Calculated properties

When the rubidium cadmium bromide Rb4CdBr6 (space group #167) is calculated with r2SCAN+rVV10, the mean Bader charge (Rb) is 0.85 e, the mean Bader charge (Cd) is 1.07 e and the mean Bader charge (Br) is -0.74 e.
When Hf5MoIn2 intermetallic (space group #139) is calculated with r2SCAN, the mean Bader charge (Hf) is 0.68 e, the mean Bader charge (Mo) is -1.37 e and the mean Bader charge (In) is -1.01 e.
When Mg8Pt2In intermetallic (space group #12) is calculated with r2SCAN, the mean Bader charge (Mg) is 1.46 e, the mean Bader charge (Pt) is -4.34 e and the mean Bader charge (In) is -2.97 e.
When AgPdInF6 (space group P42nm) is calculated with r2SCAN, the mean Bader charge (Ag) is 0.83 e, the mean Bader charge (Pd) is 1.35 e, the mean Bader charge (In) is 2.20 e and the mean Bader charge (F) is -0.73 e.
We ran r2SCAN+U on the copper magnesium fluoride Cu2MgF6 (space group #58) and found that its mean Bader charge (Cu) is 1.45 e, its mean Bader charge (Mg) is 1.79 e and its mean Bader charge (F) is -0.78 e.
When Hg3O2F2 (space group #14) is calculated with r2SCAN, the mean Bader charge (Hg) is 1.11 e, the mean Bader charge (O) is -0.93 e and the mean Bader charge (F) is -0.73 e.
When Y3Sb2Se (space group #164) is calculated with r2SCAN+rVV10, the mean Bader charge (Y) is 1.73 e, the mean Bader charge (Sb) is -1.80 e and the mean Bader charge (Se) is -1.59 e.
We ran r2SCAN on the calcium lanthanum platinum phosphide CaLaPt2P2 (space group #164) and found that its mean Bader charge (Ca) is 1.47 e, its mean Bader charge (La) is 1.71 e, its mean Bader charge (Pt) is -0.92 e and its mean Bader charge (P) is -0.67 e.
When C28H32N2O4S4 (space group P-1) is calculated with r2SCAN+rVV10, the mean Bader charge (C) is 0.01 e, the mean Bader charge (H) is 0.05 e, the mean Bader charge (O) is -1.37 e, the mean Bader charge (N) is -1.36 e and the mean Bader charge (S) is 1.55 e.
When the potassium copper sulfide KCuS (space group #62) is calculated with r2SCAN+rVV10, the mean Bader charge (K) is 0.82 e, the mean Bader charge (Cu) is 0.25 e and the mean Bader charge (S) is -1.07 e.
We ran r2SCAN on the zirconium aluminum germanide Zr4AlGe7 (space group #119) and found that its mean Bader charge (Zr) is 1.40 e, its mean Bader charge (Al) is 0.72 e and its mean Bader charge (Ge) is -0.90 e.
When K2LaUS4 (space group P2/m) is calculated with r2SCAN+rVV10, the mean Bader charge (K) is 0.80 e, the mean Bader charge (La) is 1.89 e, the mean Bader charge (U) is 1.94 e and the mean Bader charge (S) is -1.36 e.